Formula & Symmetry & System & Theory & Surface energy [J/m²] \\
\hline
Ba2IrCuAl4 & Amm2 & (100) surface, ending in half a plane of BaCu over Al & r²SCAN & 1.09 \\
stannite-type CdCu2GeTe4 & - & (001) surface plane, half a layer of Cu termination above 2 Te & r2SCAN+rVV10 & 0.45 \\
LiYW2O8 & P2/c & (100) surface, ending in half a plane of Li over O & r²SCAN & 0.47 \\
Ba2Ta2O7 & Cmcm & (010) surface, ending in 2 O over Ba & r²SCAN & 0.38 \\
Sn3CuZr5 & P6_3/mcm & (0001) surface plane, half a layer of Zr2Cu termination above Zr3Sn3 & r²SCAN & 1.59 \\
B19 IrW & - & (100) surface plane, IrW termination above IrW & r²SCAN & 2.84 \\
SnSiS3 & P21/c & (110) surface, ending in Sn over 3 S & r2SCAN+rVV10 & 0.26 \\
PtNi & C2/m & (100) surface plane, Pt termination above Ni & r²SCAN & 1.79 \\
Nb2Si & Pnma & (001) surface plane, Nb termination above Si & r²SCAN & 2.50 \\
columbite Nb2CoO6 & - & (010) surface plane, 6 O termination above Co & r2SCAN+U & 0.98 \\
BiSb3S6 & P2_1/m & (10-1) surface plane, Sb termination above S and S & r2SCAN+rVV10 & 0.29 \\
Li2CuO2 & C2/m & (001) surface, ending in Li over O & r²SCAN & 0.64 \\
Mo2La2O7 & Pnnm & (010) surface plane, O termination above La, O and MoO & r²SCAN & 0.98 \\
TeSe2 & C2/m & (111) surface plane, TeSe2 termination above TeSe2 & r2SCAN+rVV10 & 0.25 \\
Al3Co4Si & P4/mmm & (110) surface plane, Al3Co4Si termination above Al3Co4Si & r²SCAN & 2.12 \\
W2CuNdO8 & P-1 & (-111) surface plane, O termination above O and O & r²SCAN & 0.53 \\
MgCa2Sb2 & Cmc2_1 & (010) surface plane, Ca termination above Sb & r2SCAN+rVV10 & 0.81 \\
CdTe & - & (100) surface plane, half a layer of Cd termination above Te & r2SCAN+rVV10 & 0.44 \\
BaSr2AlO4F & I4/mcm & (112) surface, ending in half a plane of Al2F2 over O & r²SCAN & 1.09 \\
Ir2NbTiLa & I-4m2 & (001) surface plane, half a layer of La termination above Ir & r²SCAN & 1.65 \\
CuSrSbOSe2 & P2_1/m & (001) surface plane, Cu termination above Se & r²SCAN & 0.50 \\
Ir4Fe & I4/m & (121) surface plane, Ir4Fe termination above Ir4Fe & r²SCAN & 2.41 \\
Pd2RhSc8 & C2/m & (100) surface plane, Sc termination above Pd, Sc and Sc & r²SCAN & 1.44 \\
chalcopyrite ZnSiAs2 & - & (001) surface plane, half a layer of As termination above ZnSi & r²SCAN & 1.03 \\